| formula | space group | system | method | remark | result |
|---|---|---|---|---|---|
| wurtzite aluminium nitride | - | Ca_i, ground-state configuration along the migration path | r2SCAN meta-GGA | not checked against measurements | lowest diagonal component of the elastic dipole tensor in its principal axes, for charge state +2 and a Fermi level at the valence band edge (positive if it swells the crystal) 16.2 eV; middle principal elastic dipole moment at charge +2, Fermi level at VBM (sign convention: positive expands the crystal) 17.7 eV; maximum eigenvalue of the elastic dipole tensor P_ij for q = +2 and E_F = E_VBM (positive = expansive) 41.0 eV |
| hexagonal lanthanum sesquioxide | P-3m1 | Cu_La, charge-state-specific ground-state geometry | r2SCAN meta-GGA | not checked against measurements | lowest eigenvalue of the elastic dipole tensor in charge state 0 (positive for lattice expansion) -8.4 eV; second-largest principal component of the elastic dipole tensor for charge state 0 (positive if the defect expands the lattice) -2.0 eV; elastic dipole tensor, max. principal value (q = 0, > 0 for expansion) 2.2 eV |
| c-diindium trioxide | - | B_i, ground-state configuration along the migration path | r2SCAN meta-GGA | a rival form or path lies close; not checked against measurements | lowest diagonal component of the elastic dipole tensor in its principal axes, for charge state +3 and a Fermi level at the valence band edge (positive if it swells the crystal) 14.6 eV; middle principal elastic dipole moment at charge +3, Fermi level at VBM (sign convention: positive expands the crystal) 15.7 eV; maximum eigenvalue of the elastic dipole tensor P_ij for q = +3 and E_F = E_VBM (positive = expansive) 20.2 eV |
| wurtzite gallium mononitride | - | Li_Ga-Va_N complex, charge-state-specific ground-state geometry | r2SCAN meta-GGA | not checked against measurements | lowest diagonal component of the elastic dipole tensor in its principal axes, for charge state -1 and a Fermi level at the valence band edge (positive if it swells the crystal) -5.3 eV; middle principal elastic dipole moment at charge -1, Fermi level at VBM (sign convention: positive expands the crystal) -5.3 eV; maximum eigenvalue of the elastic dipole tensor P_ij for q = -1 and E_F = E_VBM (positive = expansive) 0.8 eV |
| HfZrO4 | Pc | interstitial Be, an ordered alloy, in the lowest form on its migration path | HSE06 hybrid DFT | a rival form or path lies close; not checked against measurements | lowest diagonal component of the elastic dipole tensor in its principal axes, for charge state +2 and a Fermi level at the valence band edge (positive if it swells the crystal) -4.0 eV; middle principal elastic dipole moment at charge +2, Fermi level at VBM (sign convention: positive expands the crystal) 5.6 eV; maximum eigenvalue of the elastic dipole tensor P_ij for q = +2 and E_F = E_VBM (positive = expansive) 15.2 eV |
| InGaZnO4 | P2/m | Si on Ga's site next to Zn on Ga's site, with its cations ordered, in its lowest form at each charge | DD-r²SCAN | the supercell may bias an open shell's anisotropy; not checked against measurements | lowest diagonal component of the elastic dipole tensor in its principal axes, for charge state +1 and a Fermi level at the valence band edge (positive if it swells the crystal) -0.8 eV; middle principal elastic dipole moment at charge +1, Fermi level at VBM (sign convention: positive expands the crystal) -0.4 eV; maximum eigenvalue of the elastic dipole tensor P_ij for q = +1 and E_F = E_VBM (positive = expansive) 8.9 eV |
| alpha-aluminum(III) oxide | R-3c | Pt_i, charge-state-specific ground-state geometry | HSE06 hybrid DFT | not checked against measurements | lowest diagonal component of the elastic dipole tensor in its principal axes, for charge state +2 and a Fermi level at the valence band edge (positive if it swells the crystal) 17.9 eV; middle principal elastic dipole moment at charge +2, Fermi level at VBM (sign convention: positive expands the crystal) 22.8 eV; maximum eigenvalue of the elastic dipole tensor P_ij for q = +2 and E_F = E_VBM (positive = expansive) 57.8 eV |
| ferroelectric orthorhombic hafnium(IV) oxide | - | Ti_Hf-O_i complex, charge-state-specific ground-state geometry | DD-r²SCAN | not checked against measurements | lowest diagonal component of the elastic dipole tensor in its principal axes, for charge state +2 and a Fermi level at the valence band edge (positive if it swells the crystal) -5.2 eV; middle principal elastic dipole moment at charge +2, Fermi level at VBM (sign convention: positive expands the crystal) -0.2 eV; maximum eigenvalue of the elastic dipole tensor P_ij for q = +2 and E_F = E_VBM (positive = expansive) 15.1 eV |
| zinc-blende GaAs | F-43m | B on As's site, in its lowest form at each charge | DD-r²SCAN | - | lowest eigenvalue of the elastic dipole tensor in charge state 0 (positive for lattice expansion) -16.7 eV; second-largest principal component of the elastic dipole tensor for charge state 0 (positive if the defect expands the lattice) -4.4 eV; elastic dipole tensor, max. principal value (q = 0, > 0 for expansion) -4.4 eV |
| 4H-SiC | P63mc | Al on Si's site next to interstitial H, in its lowest form at each charge | DD-r²SCAN | the pair may not be bound; not checked against measurements | lowest diagonal component of the elastic dipole tensor in its principal axes, for charge state -2 and a Fermi level at the valence band edge (positive if it swells the crystal) 5.7 eV; middle principal elastic dipole moment at charge -2, Fermi level at VBM (sign convention: positive expands the crystal) 6.6 eV; maximum eigenvalue of the elastic dipole tensor P_ij for q = -2 and E_F = E_VBM (positive = expansive) 17.1 eV |
| diamond cubic elemental silicon | - | Zn_Si-O_i complex, charge-state-specific ground-state geometry | DD-r²SCAN | - | lowest diagonal component of the elastic dipole tensor in its principal axes, for charge state -1 and a Fermi level at the valence band edge (positive if it swells the crystal) 0.3 eV; middle principal elastic dipole moment at charge -1, Fermi level at VBM (sign convention: positive expands the crystal) 6.6 eV; maximum eigenvalue of the elastic dipole tensor P_ij for q = -1 and E_F = E_VBM (positive = expansive) 16.4 eV |
| monoclinic zirconium(IV) oxide | - | Na_i, ground-state configuration along the migration path | r2SCAN meta-GGA | a rival form or path lies close; not checked against measurements | lowest diagonal component of the elastic dipole tensor in its principal axes, for charge state +1 and a Fermi level at the valence band edge (positive if it swells the crystal) 2.4 eV; middle principal elastic dipole moment at charge +1, Fermi level at VBM (sign convention: positive expands the crystal) 10.5 eV; maximum eigenvalue of the elastic dipole tensor P_ij for q = +1 and E_F = E_VBM (positive = expansive) 13.4 eV |
| beta-Ga2O3 | C2/m | W on Ga's site, in its lowest form at each charge | HSE06 hybrid DFT | the supercell may bias an open shell's anisotropy; not checked against measurements | lowest diagonal component of the elastic dipole tensor in its principal axes, for charge state +2 and a Fermi level at the valence band edge (positive if it swells the crystal) 3.0 eV; middle principal elastic dipole moment at charge +2, Fermi level at VBM (sign convention: positive expands the crystal) 6.4 eV; maximum eigenvalue of the elastic dipole tensor P_ij for q = +2 and E_F = E_VBM (positive = expansive) 8.8 eV |
| wurtzite ZnO | P63mc | Cu on Zn's site next to interstitial Li, in its lowest form at each charge | DD-r²SCAN | not checked against measurements | lowest diagonal component of the elastic dipole tensor in its principal axes, for charge state +1 and a Fermi level at the valence band edge (positive if it swells the crystal) 3.7 eV; middle principal elastic dipole moment at charge +1, Fermi level at VBM (sign convention: positive expands the crystal) 4.6 eV; maximum eigenvalue of the elastic dipole tensor P_ij for q = +1 and E_F = E_VBM (positive = expansive) 7.1 eV |